Simulation summary

## amorphous Ta₂O₅ surface with an OH density of 4.7 nm⁻², reaction MoCl5 → MoCl4* + Cl* at a full inhibitor layer of acetylacetone (enol) (bound by Hacac + OH* → C5H7O2* + H2O; 3.1 per nm²), 1.27 nm² cell, gas at 10 Pa
transition-state theory on r2SCAN+rVV10 results
remark: not checked against measurements; a product has no bond to the surface, and might desorb; a surface atom is drawn up, over an unknown barrier; from a constrained structure, not a true saddle; one patch of a glass that a learned potential made; other bonds change too; the slab has a lower form; with estimated vibrations
log10(k_rev/s⁻¹) at 400 °C: -1.4

## surface reaction AlH₃F(ads) + RuF₄(ads) → RuHF₄(ads) + AlH₂F(ads) on Ru(0001)
harmonic transition-state theory on r2SCAN+rVV10//rev-vdW-DF2 results
remark: the same calculation in rev-vdW-DF2 missed its lab check on barriers; only an estimate, as no saddle converged
log10 of the forward rate coefficient in s⁻¹ per surface site at 200 °C, for unit coverages of the reactants: -7.4
log10 of the forward rate coefficient in s⁻¹ per surface site at 300 °C, for unit coverages of the reactants: -4.0
log10 of the forward rate coefficient in s⁻¹ per surface site at 400 °C, for unit coverages of the reactants: -1.6
common logarithm of the rate constant of the back reaction in s⁻¹ per site, at 300 °C and unit coverages: 0.6